Relaxed structures from a DFT study of these cases:
- interstitial B in WC (P-6m2)
- a neutral C vacancy in WC (P-6m2)
- B trapped at a vacancy of C in WC (P-6m2)
- a neutral W vacancy in WC (P-6m2)
- B trapped at a vacancy of W in WC (P-6m2)
- B migration by the interstitial mechanism in WC (P-6m2); on the way B takes a site of C and pushes that atom out

They can include metastable forms, forms that only their symmetry keeps from distorting, and reference structures, such as a clean host or a free molecule. Many lattices were held, and may come from another functional. Learned potentials proposed many of the starting structures, and made any amorphous part.

A supercell (1 B, 64 C and 64 W atoms), relaxed in r2SCAN:
129
Lattice="0 0 11.3592 11.6671 0 0 -5.8336 10.104 0" pbc="T T T"
W 7.292 2.526 0
W 5.835 5.05 0
W 8.75 5.051 0
W 1.458 7.577 -0.001
B 1.459 0.841 1.419
C 0.01 1.678 1.419
C 2.907 1.677 1.42
C 5.828 1.688 1.419
C 8.756 1.688 1.419
C -1.46 4.202 1.419
C 1.458 4.216 1.419
C 4.377 4.202 1.419
C 7.292 4.209 1.419
C -2.924 6.737 1.419
C -0.002 6.734 1.419
C 2.919 6.734 1.419
C 5.84 6.737 1.419
C -4.375 9.273 1.42
C -1.453 9.258 1.419
C 1.458 9.263 1.419
C 4.369 9.258 1.419
W 5.839 0.001 2.841
W 8.745 0.001 2.841
W -1.458 2.525 2.849
W 4.376 2.525 2.849
W 7.292 2.526 2.838
W -2.917 5.051 2.838
W -0.004 5.054 2.841
W 2.921 5.054 2.841
W 5.835 5.05 2.839
W -4.375 7.577 2.849
W -1.458 7.572 2.841
W 1.458 7.577 2.84
W 4.375 7.572 2.841
W 1.459 2.579 2.884
W -2.87 10.076 2.884
W 5.787 10.076 2.884
C -0.006 1.687 4.267
C 2.923 1.687 4.267
C 5.835 1.687 4.258
C 8.748 1.687 4.258
C -1.463 4.209 4.258
C 1.458 4.223 4.269
C 4.38 4.209 4.258
C 7.292 4.209 4.257
C -2.92 6.732 4.258
C -0.001 6.735 4.26
C 2.918 6.734 4.26
C 5.836 6.732 4.258
C -4.375 9.254 4.267
C -1.447 9.255 4.269
C 1.458 9.262 4.26
C 4.363 9.255 4.269
W 5.837 0.001 5.682
W 8.747 0.001 5.682
W 1.459 2.527 5.689
W 4.377 2.526 5.682
W 7.292 2.527 5.679
W 10.207 2.526 5.682
W -0.003 5.053 5.682
W 2.92 5.053 5.682
W 5.835 5.05 5.679
W 8.749 5.05 5.679
W -1.458 7.574 5.682
W 1.458 7.577 5.679
W 4.375 7.574 5.682
W 7.292 7.575 5.682
W -2.915 10.102 5.689
W 5.832 10.102 5.689
C -0.002 1.684 7.099
C 2.919 1.684 7.099
C 5.835 1.685 7.099
C 8.749 1.685 7.099
C -1.46 4.21 7.099
C 1.458 4.213 7.099
C 4.377 4.21 7.099
C 7.292 4.209 7.099
C -2.918 6.733 7.099
C -0.001 6.735 7.099
C 2.917 6.735 7.099
C 5.834 6.733 7.099
C -4.375 9.259 7.099
C -1.456 9.26 7.099
C 1.458 9.261 7.099
C 4.372 9.26 7.099
W 5.837 0.001 8.516
W 8.747 0.001 8.516
W 1.458 2.527 8.509
W 4.377 2.526 8.516
W 7.292 2.527 8.518
W 10.207 2.526 8.516
W -0.003 5.053 8.516
W 2.92 5.053 8.516
W 5.835 5.05 8.519
W 8.749 5.05 8.518
W -1.458 7.574 8.516
W 1.458 7.577 8.519
W 4.376 7.574 8.516
W 7.292 7.575 8.516
W -2.915 10.102 8.509
W 5.832 10.102 8.509
C -0.006 1.687 9.931
C 2.922 1.687 9.931
C 5.835 1.687 9.94
C 8.748 1.687 9.94
C -1.463 4.209 9.94
C 1.458 4.223 9.929
C 4.38 4.209 9.94
C 7.292 4.209 9.941
C -2.919 6.732 9.94
C -0.001 6.735 9.938
C 2.918 6.734 9.938
C 5.836 6.732 9.94
C -4.375 9.254 9.931
C -1.447 9.255 9.929
C 1.458 9.262 9.938
C 4.363 9.255 9.929
W -1.458 2.525 11.349
W 4.376 2.525 11.349
W 1.459 2.579 11.314
W -4.375 7.577 11.349
W -2.87 10.076 11.314
W 5.787 10.076 11.314
W 5.838 0.001 11.357
W 8.746 0.001 11.357
W -0.004 5.054 11.357
W 2.921 5.054 11.357
W -1.458 7.572 11.357
W 4.375 7.572 11.357

A supercell (1 B, 63 C and 64 W atoms), relaxed in r2SCAN:
128
Lattice="0 0 11.3592 11.6671 0 0 -5.8336 10.104 0" pbc="T T T"
W 2.917 -0.001 0
W 8.751 -0.001 0
W 4.378 2.525 0
W 7.29 2.525 0.001
W -2.918 5.053 0.001
W 0 5.05 0
W 2.918 5.053 0.001
W 5.834 5.051 0
W -4.374 7.575 0
W -1.457 7.578 0.001
W 1.458 7.578 0.001
W 4.374 7.575 0.001
W 0 10.102 0.001
B 0.001 1.683 1.42
C 2.919 1.686 1.42
C 5.834 1.682 1.42
C 8.748 1.686 1.42
C -1.462 4.209 1.42
C 1.462 4.209 1.42
C 4.375 4.209 1.42
C 7.291 4.21 1.42
C -2.916 6.736 1.42
C 0 6.736 1.42
C 2.916 6.736 1.42
C 5.834 6.735 1.42
C -4.377 9.258 1.42
C -1.458 9.261 1.42
C 1.458 9.261 1.42
C 4.377 9.258 1.42
W 2.917 -0.001 2.84
W 8.751 -0.001 2.84
W 1.469 2.531 2.847
W 4.378 2.525 2.84
W 7.29 2.525 2.84
W 10.198 2.531 2.847
W -2.917 5.053 2.84
W 0 5.05 2.84
W 2.918 5.053 2.84
W 5.834 5.051 2.84
W -4.373 7.575 2.84
W -1.457 7.578 2.84
W 1.458 7.578 2.84
W 4.374 7.575 2.84
W 0 10.102 2.84
W 5.834 10.091 2.847
C 0 1.683 4.264
C 2.921 1.679 4.267
C 5.833 1.682 4.26
C 8.746 1.679 4.267
C -1.457 4.215 4.267
C 1.457 4.215 4.267
C 4.376 4.21 4.261
C 7.291 4.21 4.261
C -2.916 6.736 4.26
C 0 6.736 4.26
C 2.915 6.736 4.26
C 5.833 6.734 4.261
C -4.37 9.26 4.267
C -1.458 9.261 4.26
C 1.458 9.261 4.26
C 4.37 9.259 4.267
W 0 0 5.681
W -1.458 2.525 5.681
W 1.458 2.525 5.681
W 4.376 2.525 5.68
W 7.292 2.525 5.68
W -2.916 5.052 5.68
W 0 5.053 5.68
W 2.917 5.052 5.68
W 5.834 5.051 5.679
W -4.374 7.577 5.68
W -1.458 7.577 5.679
W 1.458 7.577 5.679
W 4.375 7.577 5.68
W -2.915 10.102 5.68
W 0 10.102 5.68
W 2.915 10.102 5.68
C 0 1.683 7.1
C 2.918 1.684 7.1
C 5.833 1.682 7.1
C 8.749 1.684 7.1
C -1.46 4.21 7.1
C 1.459 4.21 7.1
C 4.375 4.209 7.1
C 7.292 4.209 7.1
C -2.916 6.736 7.1
C 0 6.737 7.1
C 2.916 6.736 7.1
C 5.833 6.736 7.1
C -4.375 9.26 7.1
C -1.457 9.261 7.1
C 1.457 9.261 7.1
C 4.375 9.26 7.1
W 0 0 8.518
W -1.458 2.525 8.518
W 1.458 2.525 8.518
W 4.376 2.525 8.519
W 7.292 2.525 8.519
W -2.917 5.052 8.52
W 0 5.053 8.519
W 2.917 5.052 8.519
W 5.834 5.051 8.52
W -4.374 7.577 8.519
W -1.458 7.577 8.52
W 1.458 7.577 8.52
W 4.375 7.577 8.519
W -2.915 10.102 8.519
W 0 10.102 8.52
W 2.915 10.102 8.519
C 0 1.683 9.935
C 2.921 1.679 9.932
C 5.833 1.682 9.939
C 8.746 1.679 9.932
C -1.457 4.215 9.932
C 1.457 4.215 9.932
C 4.376 4.21 9.938
C 7.291 4.21 9.938
C -2.916 6.736 9.939
C 0 6.736 9.939
C 2.915 6.736 9.939
C 5.833 6.734 9.938
C -4.37 9.26 9.932
C -1.458 9.261 9.939
C 1.458 9.261 9.939
C 4.369 9.259 9.932
W 1.469 2.531 11.352
W 10.198 2.531 11.352
W 5.834 10.091 11.353

A supercell (1 B, 64 C and 63 W atoms), relaxed in r2SCAN:
128
Lattice="0 0 11.3592 11.6671 0 0 -5.8336 10.104 0" pbc="T T T"
W -1.424 2.517 0.002
W 1.422 2.516 0.002
W 4.372 2.522 0
W 7.294 2.521 0
W 2.917 5.047 0.001
W 5.833 5.042 0.002
W 8.749 5.047 0
W 0 5.053 0.001
B 5.833 9.052 0.911
C 2.903 1.67 1.402
C 5.833 1.679 1.419
C 8.762 1.67 1.403
C -1.465 4.209 1.415
C 1.464 4.208 1.415
C 4.373 4.201 1.421
C 7.293 4.2 1.421
C -2.921 6.734 1.416
C 0 6.742 1.417
C 2.921 6.733 1.417
C 5.834 6.692 1.436
C -4.384 9.226 1.435
C 4.384 9.224 1.436
C -1.47 9.267 1.409
C 1.47 9.269 1.409
C -0.001 1.799 1.492
W -1.457 2.541 2.844
W 1.456 2.541 2.844
W 4.374 2.52 2.839
W 7.292 2.52 2.839
W 2.918 5.05 2.841
W 5.833 5.039 2.847
W 0 5.061 2.84
W 8.749 5.05 2.84
W -1.46 7.58 2.838
W 1.46 7.581 2.837
W -2.932 10.101 2.837
W 0 10.103 2.835
W 2.933 10.1 2.837
W 0 0.052 2.856
W -4.366 7.562 2.856
W 4.367 7.562 2.856
C -0.001 1.697 4.273
C 2.917 1.681 4.263
C 5.833 1.682 4.255
C 8.748 1.681 4.263
C -1.458 4.214 4.264
C 1.457 4.214 4.264
C 4.374 4.204 4.261
C 7.292 4.205 4.261
C -2.919 6.736 4.26
C 0 6.741 4.256
C 2.919 6.736 4.26
C 5.834 6.732 4.267
C -4.384 9.27 4.264
C -1.463 9.265 4.253
C 1.463 9.265 4.253
C 4.383 9.27 4.264
W 0 0.01 5.705
W 2.913 0.002 5.68
W 8.754 0.002 5.681
W 1.46 2.528 5.689
W 4.375 2.524 5.68
W 7.293 2.524 5.68
W 10.206 2.528 5.689
W -2.917 5.053 5.681
W 0 5.056 5.68
W 2.917 5.052 5.681
W 5.834 5.051 5.683
W -1.459 7.58 5.678
W 1.46 7.58 5.678
W 4.38 7.582 5.689
W 7.287 7.582 5.689
W 0 10.101 5.676
C -0.001 1.684 7.12
C 2.917 1.686 7.089
C 5.833 1.686 7.098
C 8.748 1.686 7.09
C -1.458 4.214 7.1
C 1.457 4.214 7.1
C 4.376 4.208 7.101
C 7.29 4.209 7.101
C -2.915 6.739 7.098
C 0 6.737 7.097
C 2.915 6.739 7.097
C 5.834 6.742 7.095
C -4.384 9.271 7.117
C -1.458 9.261 7.095
C 1.458 9.261 7.095
C 4.383 9.272 7.116
W 5.834 0 8.517
W -1.455 2.537 8.524
W 1.454 2.536 8.524
W 4.377 2.525 8.518
W 7.289 2.526 8.518
W 5.833 5.047 8.521
W -2.917 5.051 8.519
W 0 5.059 8.521
W 2.917 5.05 8.52
W -4.365 7.582 8.525
W -1.451 7.574 8.517
W 1.453 7.574 8.517
W 4.366 7.582 8.524
W -2.909 10.1 8.517
W 2.91 10.098 8.517
W 0 0.012 8.619
C 5.834 1.683 9.939
C 8.752 1.678 9.949
C -0.001 1.802 9.893
C -1.465 4.21 9.948
C 1.464 4.21 9.947
C 4.373 4.206 9.938
C 7.294 4.206 9.938
C -2.908 6.729 9.935
C 0 6.737 9.942
C 2.908 6.728 9.935
C 5.834 6.724 9.944
C -4.3 9.221 9.883
C 4.302 9.219 9.882
C -1.451 9.262 9.939
C 1.452 9.264 9.939
C 2.915 1.678 9.95
W 4.368 7.562 11.346
W 7.299 7.563 11.347
W -2.928 10.082 11.334
W 2.931 10.082 11.334
W -1.457 7.577 11.357
W 1.459 7.578 11.357
W 0 10.099 11.356
